First-principles data

According to r2SCAN+rVV10, a vacuum-separated HfO2 (101) slab containing 8 cation planes and constructed from the non-centrosymmetric orthorhombic structure (space group Pca2_1) (polar along c, 1×2 lateral cell, O²⁻ excess on the positive face and equal deficit on the negative face, each 1 per 73 Å²) (remark: not checked against measurements) has a mean bond length of O bound to 2 cations (at the polarization's positive face) of 1.99 Å, a mean Bader charge of O bound to 2 cations (at the polarization's positive face) of -1.26 e, a mean bond length of O bound to 3 cations (at the polarization's positive face) of 2.11 Å and a mean Bader charge of O bound to 3 cations (at the polarization's positive face) of -1.32 e.